Relaxed structures from a DFT study of MgCp2 adsorbed on W(110), with half a layer of O in threefold hollows (2×1)

They can include metastable forms and reference structures, such as a clean host or a free molecule. Learned potentials proposed many of the starting structures, and made any amorphous part.

A slab (C10H10MgO8W64), relaxed in r2SCAN+rVV10 with the first 32 atoms held:
93
Lattice="10.9511 0 0 -3.6504 10.3248 0 0 0 29" pbc="T T F"
W 0.913 1.291 5
W 3.65 1.291 5
W 6.388 1.291 5
W 9.126 1.291 5
W 0 3.872 5
W 2.738 3.872 5
W 5.476 3.872 5
W 8.213 3.872 5
W -0.913 6.453 5
W 1.825 6.453 5
W 4.563 6.453 5
W 7.301 6.453 5
W -1.825 9.034 5
W 0.913 9.034 5
W 3.65 9.034 5
W 6.388 9.034 5
W 0 0 7.235
W 2.738 0 7.235
W 5.476 0 7.235
W 8.213 0 7.235
W -0.913 2.581 7.235
W 1.825 2.581 7.235
W 4.563 2.581 7.235
W 7.301 2.581 7.235
W -1.825 5.162 7.235
W 0.913 5.162 7.235
W 3.65 5.162 7.235
W 6.388 5.162 7.235
W -2.738 7.744 7.235
W 0 7.744 7.235
W 2.738 7.744 7.235
W 5.476 7.744 7.235
W 3.633 1.297 9.446
W 2.725 3.89 9.44
W 0.889 1.309 9.506
W 6.374 1.294 9.488
W 9.109 1.311 9.482
W -0.003 3.885 9.509
W 5.476 3.873 9.494
W 8.209 3.872 9.489
W -0.923 6.462 9.499
W 1.807 6.471 9.455
W 4.555 6.463 9.495
W 7.285 6.464 9.458
W -1.838 9.046 9.507
W 0.887 9.04 9.452
W 3.643 9.04 9.491
W 6.375 9.047 9.465
W 5.358 0.078 11.639
W 1.838 2.569 11.641
W 4.46 2.671 11.649
W 3.554 5.247 11.643
W 10.846 0.097 11.672
W 0.926 5.128 11.707
W 6.399 5.139 11.708
W 9.035 5.274 11.652
W 0.015 7.728 11.714
W 5.502 7.716 11.714
W 2.637 7.825 11.659
W 8.121 7.827 11.679
W -0.907 10.314 11.724
W 4.56 10.282 11.693
W 7.326 2.568 11.758
W 9.918 2.623 11.807
O 4.075 8.638 12.849
O 6.772 0.824 12.857
O 5.869 3.496 12.865
O -0.443 6.085 12.859
O 4.987 6.068 12.85
O -1.4 8.657 12.87
O 1.393 0.954 12.965
O 0.576 3.466 12.985
H 7.616 2.597 13.863
C 8.719 2.719 13.866
H 9.146 0.545 14.347
C 9.358 1.588 14.54
H 3.894 4.214 14.512
H 8.745 4.898 14.479
H 4.343 1.56 14.563
Mg 1.299 2.353 14.565
C 9.098 3.891 14.66
C 3.378 3.494 15.13
C 3.624 2.098 15.166
C 10.097 2.068 15.602
C -1.018 3.502 15.669
C 2.417 3.797 16.122
C 2.81 1.535 16.179
H -0.375 1.448 16.349
H -0.568 4.149 16.407
H 2.04 4.782 16.354
H 2.793 0.495 16.473
C 2.081 2.592 16.783
H 1.399 2.496 17.616

A slab (C10H10MgO8W64), relaxed in r2SCAN+rVV10 with the first 32 atoms held:
93
Lattice="10.9511 0 0 -3.6504 10.3248 0 0 0 29" pbc="T T F"
W 0.913 1.291 5
W 3.65 1.291 5
W 6.388 1.291 5
W 9.126 1.291 5
W 0 3.872 5
W 2.738 3.872 5
W 5.476 3.872 5
W 8.213 3.872 5
W -0.913 6.453 5
W 1.825 6.453 5
W 4.563 6.453 5
W 7.301 6.453 5
W -1.825 9.034 5
W 0.913 9.034 5
W 3.65 9.034 5
W 6.388 9.034 5
W 0 0 7.235
W 2.738 0 7.235
W 5.476 0 7.235
W 8.213 0 7.235
W -0.913 2.581 7.235
W 1.825 2.581 7.235
W 4.563 2.581 7.235
W 7.301 2.581 7.235
W -1.825 5.162 7.235
W 0.913 5.162 7.235
W 3.65 5.162 7.235
W 6.388 5.162 7.235
W -2.738 7.744 7.235
W 0 7.744 7.235
W 2.738 7.744 7.235
W 5.476 7.744 7.235
W 3.633 1.297 9.446
W 2.725 3.89 9.44
W 0.888 1.308 9.505
W 6.374 1.294 9.488
W 9.109 1.311 9.482
W -0.003 3.885 9.509
W 5.476 3.873 9.495
W 8.209 3.872 9.489
W -0.923 6.461 9.5
W 1.807 6.471 9.455
W 4.555 6.463 9.495
W 7.286 6.464 9.458
W -1.838 9.045 9.506
W 0.887 9.04 9.451
W 3.643 9.04 9.491
W 6.375 9.047 9.465
W 5.359 0.078 11.638
W 1.837 2.568 11.641
W 3.554 5.246 11.644
W 10.845 0.096 11.671
W 4.459 2.67 11.65
W 0.926 5.127 11.708
W 6.4 5.139 11.709
W 9.036 5.273 11.652
W 0.015 7.727 11.713
W 5.502 7.716 11.714
W 2.637 7.825 11.659
W 8.121 7.827 11.679
W -0.907 10.312 11.723
W 4.559 10.282 11.694
W 7.326 2.568 11.758
W 9.918 2.623 11.808
O 4.075 8.638 12.849
O 6.772 0.825 12.857
O 5.868 3.499 12.865
O -0.443 6.085 12.86
O 4.987 6.067 12.851
O -1.4 8.656 12.87
O 1.392 0.95 12.962
O 0.579 3.463 12.987
H 7.616 2.603 13.864
C 8.72 2.722 13.867
H 9.141 0.548 14.349
H 4.396 1.671 14.435
C 9.356 1.589 14.54
H 8.752 4.901 14.48
Mg 1.303 2.333 14.564
H 3.808 4.296 14.614
C 9.103 3.893 14.659
C 3.659 2.12 15.088
C 3.349 3.5 15.184
C 10.098 2.068 15.602
C -1.014 3.502 15.668
C 2.897 1.426 16.058
C 2.401 3.663 16.22
H 2.933 0.364 16.251
H -0.377 1.447 16.348
H -0.561 4.149 16.406
H 1.989 4.603 16.555
C 2.136 2.386 16.773
H 1.484 2.183 17.61

A slab (C10H10MgO8W64), relaxed in r2SCAN+rVV10 with the first 32 atoms held:
93
Lattice="10.9511 0 0 -3.6504 10.3248 0 0 0 29" pbc="T T F"
W 0.913 1.291 5
W 3.65 1.291 5
W 6.388 1.291 5
W 9.126 1.291 5
W 0 3.872 5
W 2.738 3.872 5
W 5.476 3.872 5
W 8.213 3.872 5
W -0.913 6.453 5
W 1.825 6.453 5
W 4.563 6.453 5
W 7.301 6.453 5
W -1.825 9.034 5
W 0.913 9.034 5
W 3.65 9.034 5
W 6.388 9.034 5
W 0 0 7.235
W 2.738 0 7.235
W 5.476 0 7.235
W 8.213 0 7.235
W -0.913 2.581 7.235
W 1.825 2.581 7.235
W 4.563 2.581 7.235
W 7.301 2.581 7.235
W -1.825 5.162 7.235
W 0.913 5.162 7.235
W 3.65 5.162 7.235
W 6.388 5.162 7.235
W -2.738 7.744 7.235
W 0 7.744 7.235
W 2.738 7.744 7.235
W 5.476 7.744 7.235
W 7.285 6.462 9.45
W 6.377 9.058 9.439
W 0.905 1.3 9.491
W 3.636 1.304 9.46
W 6.376 1.301 9.501
W 9.099 1.3 9.451
W -0.015 3.874 9.49
W 2.721 3.893 9.488
W 5.452 3.896 9.516
W 8.19 3.882 9.454
W -0.913 6.454 9.491
W 1.822 6.455 9.493
W 4.557 6.458 9.506
W -1.832 9.041 9.492
W 0.899 9.044 9.455
W 3.638 9.045 9.502
W 10.852 0.087 11.648
W 9.925 2.66 11.645
W 9.013 5.249 11.647
W 5.492 7.733 11.634
W 8.109 7.826 11.649
W 5.392 0.076 11.671
W 1.825 2.54 11.705
W 7.301 2.559 11.717
W 4.456 2.67 11.665
W 6.394 5.15 11.722
W 0.004 7.715 11.694
W 2.633 7.855 11.662
W -0.886 10.298 11.705
W 4.576 10.306 11.714
W 0.938 5.145 11.754
W 3.532 5.22 11.823
O 1.339 0.887 12.847
O -1.387 8.653 12.845
O 6.823 0.908 12.873
O 0.381 3.398 12.867
O 5.901 3.495 12.873
O -0.521 6.072 12.858
O 5.096 6.158 12.978
O 4.213 8.623 12.959
H 1.238 5.003 13.857
C 2.27 5.409 13.861
H 1.617 7.533 14.302
H 3.294 3.496 14.514
C 2.269 6.702 14.547
H 8.196 7.312 14.467
Mg 5.019 7.475 14.555
H 7.146 9.797 14.554
C 3.132 4.551 14.682
C 7.378 7.641 15.091
C 6.831 8.949 15.145
C 3.635 5.287 15.722
C 3.079 6.617 15.655
C 6.75 6.861 16.091
C 5.862 8.976 16.177
H 6.967 5.826 16.312
H 3.183 7.385 16.411
H 4.305 4.927 16.489
H 5.29 9.839 16.486
C 5.832 7.69 16.775
H 5.222 7.397 17.617

A slab (C10H10MgO8W64), relaxed in r2SCAN+rVV10 with the first 32 atoms held:
93
Lattice="10.9511 0 0 -3.6504 10.3248 0 0 0 29" pbc="T T F"
W 0.913 1.291 5
W 3.65 1.291 5
W 6.388 1.291 5
W 9.126 1.291 5
W 0 3.872 5
W 2.738 3.872 5
W 5.476 3.872 5
W 8.213 3.872 5
W -0.913 6.453 5
W 1.825 6.453 5
W 4.563 6.453 5
W 7.301 6.453 5
W -1.825 9.034 5
W 0.913 9.034 5
W 3.65 9.034 5
W 6.388 9.034 5
W 0 0 7.235
W 2.738 0 7.235
W 5.476 0 7.235
W 8.213 0 7.235
W -0.913 2.581 7.235
W 1.825 2.581 7.235
W 4.563 2.581 7.235
W 7.301 2.581 7.235
W -1.825 5.162 7.235
W 0.913 5.162 7.235
W 3.65 5.162 7.235
W 6.388 5.162 7.235
W -2.738 7.744 7.235
W 0 7.744 7.235
W 2.738 7.744 7.235
W 5.476 7.744 7.235
W 0.905 1.302 9.5
W 3.631 1.303 9.461
W 6.376 1.301 9.501
W 9.106 1.301 9.458
W -0.006 3.881 9.499
W 2.72 3.888 9.469
W 5.461 3.886 9.503
W 8.194 3.882 9.457
W -0.92 6.462 9.496
W 1.811 6.463 9.466
W 4.553 6.462 9.504
W 7.282 6.465 9.457
W -1.835 9.044 9.498
W 0.894 9.047 9.458
W 3.641 9.045 9.497
W 6.372 9.051 9.456
W 5.377 0.083 11.669
W 10.85 0.084 11.662
W 1.836 2.557 11.718
W 7.316 2.553 11.714
W 4.466 2.659 11.658
W 9.929 2.655 11.655
W 0.919 5.139 11.727
W 6.408 5.138 11.708
W 3.54 5.232 11.705
W 9.019 5.25 11.657
W 0.016 7.722 11.713
W 5.494 7.723 11.706
W 2.638 7.837 11.651
W 8.12 7.829 11.658
W -0.898 10.302 11.716
W 4.574 10.3 11.716
O 0.401 3.48 12.843
O 1.334 0.906 12.861
O 6.807 0.904 12.866
O 5.912 3.482 12.864
O -0.502 6.074 12.858
O 5.037 6.097 12.862
O 4.077 8.643 12.861
O -1.401 8.651 12.861
H 4.524 4.26 14.496
H 3.1 6.546 14.49
C 3.473 4.351 14.72
C 2.708 5.56 14.697
C 2.63 3.316 15.204
C 1.405 5.259 15.187
H 2.901 2.276 15.312
H 0.582 5.954 15.268
C 1.36 3.879 15.49
H 0.489 3.334 15.822
Mg 2.899 4.87 16.935
H 5.533 6.047 17.828
H 3.353 7.566 18.235
C 4.597 5.714 18.251
C 3.445 6.514 18.464
H 4.987 3.56 18.687
C 4.307 4.4 18.701
C 2.443 5.695 19.046
C 2.976 4.388 19.192
H 1.455 6.015 19.342
H 2.465 3.539 19.622

A slab (C10H10MgO8W64), relaxed in r2SCAN+rVV10 with the first 32 atoms held:
93
Lattice="10.9511 0 0 -3.6504 10.3248 0 0 0 29" pbc="T T F"
W 0.913 1.291 5
W 3.65 1.291 5
W 6.388 1.291 5
W 9.126 1.291 5
W 0 3.872 5
W 2.738 3.872 5
W 5.476 3.872 5
W 8.213 3.872 5
W -0.913 6.453 5
W 1.825 6.453 5
W 4.563 6.453 5
W 7.301 6.453 5
W -1.825 9.034 5
W 0.913 9.034 5
W 3.65 9.034 5
W 6.388 9.034 5
W 0 0 7.235
W 2.738 0 7.235
W 5.476 0 7.235
W 8.213 0 7.235
W -0.913 2.581 7.235
W 1.825 2.581 7.235
W 4.563 2.581 7.235
W 7.301 2.581 7.235
W -1.825 5.162 7.235
W 0.913 5.162 7.235
W 3.65 5.162 7.235
W 6.388 5.162 7.235
W -2.738 7.744 7.235
W 0 7.744 7.235
W 2.738 7.744 7.235
W 5.476 7.744 7.235
W 8.195 3.878 9.447
W 7.288 6.471 9.44
W 0.904 1.297 9.491
W 3.637 1.303 9.465
W 6.375 1.302 9.506
W 9.1 1.296 9.452
W -0.014 3.875 9.488
W 2.721 3.892 9.482
W 5.452 3.89 9.506
W -0.912 6.454 9.493
W 1.821 6.453 9.488
W 4.559 6.466 9.509
W -1.833 9.044 9.495
W 0.897 9.045 9.458
W 3.64 9.043 9.5
W 6.37 9.052 9.455
W 9.921 2.66 11.639
W 6.401 5.15 11.643
W 9.023 5.252 11.648
W 8.117 7.828 11.643
W 5.383 0.083 11.679
W 10.85 0.082 11.659
W 1.822 2.538 11.693
W 7.306 2.57 11.724
W 4.457 2.678 11.671
W 0.011 7.72 11.708
W 5.489 7.709 11.708
W 2.647 7.855 11.652
W -0.886 10.297 11.714
W 4.578 10.309 11.714
W 0.937 5.149 11.757
W 3.53 5.204 11.807
O 1.337 0.894 12.849
O 6.814 0.913 12.87
O 0.384 3.405 12.857
O -0.52 6.077 12.865
O -1.402 8.648 12.851
O 4.121 8.667 12.859
O 5.951 3.532 12.963
O 5.138 6.045 12.987
H 1.224 5.183 13.861
C 2.326 5.305 13.862
H 2.749 3.133 14.355
C 2.961 4.176 14.545
H 8.498 6.683 14.514
H 2.353 7.487 14.466
H 8.853 4.015 14.603
Mg 5.85 4.919 14.569
C 2.704 6.48 14.652
C 7.954 5.99 15.139
C 8.153 4.587 15.198
C 3.694 4.661 15.609
C 3.533 6.095 15.667
C 6.997 6.339 16.121
C 7.314 4.067 16.213
H 6.652 7.34 16.336
H 4.168 4.044 16.362
H 3.982 6.745 16.403
H 7.258 3.033 16.521
C 6.617 5.157 16.797
H 5.926 5.096 17.625

The free adsorbate (C10H10Mg), relaxed in r2SCAN+rVV10:
21
C10H10Mg
Mg 0 0 0.003
C 2.102 -0.591 -0.787
C 2 -1.039 0.555
C 1.859 0.101 1.387
C 1.872 1.252 0.559
C 2.023 0.824 -0.784
H 2.23 -1.218 -1.657
H 2.038 -2.066 0.886
H 1.77 0.094 2.463
H 1.796 2.276 0.895
H 2.08 1.465 -1.651
C -2.021 -0.854 0.761
C -2.104 0.56 0.808
C -2.003 1.049 -0.519
C -1.857 -0.063 -1.386
C -1.869 -1.24 -0.595
H -2.079 -1.522 1.608
H -2.236 1.159 1.697
H -2.043 2.086 -0.819
H -1.767 -0.022 -2.462
H -1.789 -2.252 -0.962

A slab (C10H10MgO8W64), relaxed in rev-vdW-DF2 with the first 32 atoms held:
93
Lattice="10.9873 0 0 -3.6624 10.3589 0 0 0 29.0957" pbc="T T F"
W 0.916 1.295 5.017
W 3.662 1.295 5.017
W 6.409 1.295 5.017
W 9.156 1.295 5.017
W 0 3.885 5.017
W 2.747 3.885 5.017
W 5.494 3.885 5.017
W 8.24 3.885 5.017
W -0.916 6.474 5.017
W 1.831 6.474 5.017
W 4.578 6.474 5.017
W 7.325 6.474 5.017
W -1.831 9.064 5.017
W 0.916 9.064 5.017
W 3.662 9.064 5.017
W 6.409 9.064 5.017
W 0 0 7.259
W 2.747 0 7.259
W 5.494 0 7.259
W 8.24 0 7.259
W -0.916 2.59 7.259
W 1.831 2.59 7.259
W 4.578 2.59 7.259
W 7.325 2.59 7.259
W -1.831 5.179 7.259
W 0.916 5.179 7.259
W 3.662 5.179 7.259
W 6.409 5.179 7.259
W -2.747 7.77 7.259
W 0 7.77 7.259
W 2.747 7.77 7.259
W 5.494 7.77 7.259
W 0.89 1.313 9.533
W 3.643 1.303 9.476
W 6.395 1.299 9.518
W 9.139 1.316 9.51
W -0.004 3.896 9.537
W 2.733 3.905 9.468
W 5.494 3.885 9.523
W 8.237 3.886 9.518
W -0.926 6.483 9.528
W 1.812 6.494 9.483
W 4.57 6.484 9.524
W 7.309 6.486 9.487
W -1.846 9.075 9.536
W 0.889 9.072 9.48
W 3.654 9.07 9.52
W 6.395 9.078 9.494
W 5.369 0.082 11.676
W 10.876 0.105 11.709
W 1.838 2.58 11.675
W 4.468 2.686 11.685
W 0.922 5.148 11.741
W 6.417 5.158 11.741
W 3.562 5.271 11.68
W 9.063 5.297 11.687
W 5.514 7.745 11.746
W 0.009 7.756 11.746
W 2.64 7.857 11.696
W 8.143 7.86 11.716
W 4.568 10.319 11.726
W 7.342 2.578 11.789
W 9.95 2.639 11.845
W -0.916 10.351 11.757
O 6.791 0.831 12.9
O 5.887 3.51 12.909
O -0.442 6.11 12.905
O 5.006 6.089 12.896
O -1.402 8.688 12.915
O 4.091 8.669 12.895
O 1.397 0.954 13.009
O 0.58 3.48 13.032
H 7.635 2.604 13.908
C 8.746 2.738 13.905
H 9.188 0.559 14.399
H 8.748 4.931 14.511
H 4.382 1.569 14.58
C 9.395 1.611 14.588
Mg 1.315 2.345 14.621
H 3.894 4.232 14.627
C 9.115 3.921 14.696
C 3.654 2.079 15.209
C 3.391 3.478 15.228
C 10.125 2.105 15.658
C -1.039 3.542 15.717
C 2.849 1.464 16.205
C 2.429 3.73 16.241
H -0.393 1.487 16.423
H 2.844 0.405 16.458
H -0.597 4.201 16.461
H 2.041 4.708 16.519
C 2.109 2.491 16.858
H 1.433 2.354 17.7

A slab (C10H10MgO8W64), relaxed in vdW-DF2 with the first 32 atoms held:
93
Lattice="11.2424 0 0 -3.7475 10.5994 0 0 0 29.7714" pbc="T T F"
W 0.937 1.325 5.133
W 3.747 1.325 5.133
W 6.558 1.325 5.133
W 9.369 1.325 5.133
W 0 3.975 5.133
W 2.811 3.975 5.133
W 5.622 3.975 5.133
W 8.431 3.975 5.133
W -0.937 6.625 5.133
W 1.873 6.625 5.133
W 4.684 6.625 5.133
W 7.495 6.625 5.133
W -1.874 9.274 5.133
W 0.937 9.274 5.133
W 3.747 9.274 5.133
W 6.558 9.274 5.133
W 0 0 7.428
W 2.811 0 7.428
W 5.622 0 7.428
W 8.431 0 7.428
W -0.937 2.65 7.428
W 1.873 2.65 7.428
W 4.684 2.65 7.428
W 7.495 2.65 7.428
W -1.874 5.299 7.428
W 0.937 5.299 7.428
W 3.747 5.299 7.428
W 6.558 5.299 7.428
W -2.811 7.95 7.428
W 0 7.95 7.428
W 2.811 7.95 7.428
W 5.622 7.95 7.428
W 3.728 1.333 9.697
W 6.548 1.33 9.742
W 9.356 1.346 9.731
W 2.796 3.997 9.688
W 5.624 3.978 9.743
W 8.432 3.976 9.736
W 1.852 6.644 9.707
W 4.678 6.635 9.75
W 7.478 6.638 9.707
W 0.91 9.283 9.703
W 3.74 9.28 9.743
W 6.544 9.287 9.717
W 0.911 1.344 9.762
W 0 3.987 9.77
W -0.945 6.635 9.752
W -1.886 9.286 9.763
W 4.558 2.751 11.947
W 5.481 0.077 11.953
W 11.114 0.107 11.983
W 1.895 2.633 11.952
W 7.521 2.623 12.037
W 0.961 5.251 12.029
W 6.587 5.27 12.013
W 3.638 5.392 11.956
W 9.267 5.418 11.952
W 0.025 7.924 12.028
W 5.661 7.913 12.026
W 2.69 8.039 11.97
W 8.322 8.04 11.992
W 4.696 10.549 12.001
W -0.924 10.582 12.04
W 10.162 2.697 12.143
O 6.954 0.853 13.164
O 6.044 3.571 13.171
O -0.455 6.233 13.188
O 5.125 6.214 13.174
O -1.435 8.879 13.197
O 4.187 8.858 13.172
O 1.433 0.975 13.31
O 0.622 3.531 13.352
H 7.898 2.678 14.315
C 8.986 2.773 14.393
H 9.382 0.588 14.867
H 4.162 3.927 14.944
Mg 1.327 2.33 14.96
H 9.085 4.963 14.999
H 4.355 1.239 15.092
C 9.608 1.623 15.067
C 9.406 3.948 15.181
C 3.56 3.28 15.561
C 3.678 1.861 15.658
C 10.386 2.09 16.115
C -0.994 3.542 16.185
C 2.599 3.71 16.523
C 2.787 1.411 16.671
H 2.315 4.734 16.719
H -0.394 1.463 16.864
H -0.521 4.179 16.916
H 2.669 0.391 17.006
C 2.139 2.56 17.223
H 1.439 2.558 18.044
